DFT results

hydroxylated (101) face of α-cristobalite SiO2 with 4.9 OH nm⁻² present as single silanols, band of the O-H stretch of weakly hydrogen-bonded OH bonded to Si (one mode per cell) at the reacting site after the step O-HfCl3* + H2S → O-HfCl2(SH)* + HCl (earlier: HfCl4 binds at O-H and loses Cl as HCl), 1.6 nm² cell
functional: rev-vdW-DF2
remark: the product may have lower forms
mean length of the stretching bonds: 0.993 Å

Si(100)-(2×1), with one H on each dimer atom, band of the antisymmetric N-C stretch of CH3 bonded to N (mixed with the rock of CH3 bonded to N; 2 modes per cell) at the reacting site after the step Si-H* + HfCp(NMe2)3 → Si-Hf(C5H5)(NMe2)2* + HNMe2, 1.2 nm² cell
functional: r2SCAN+rVV10
remark: the product may have lower forms
mean length of the stretching bonds: 1.448 Å
Cartesian force constant between the bond's two atoms (along the bond): 20.2 eV/Å²
share of the named motion in the band: 54 %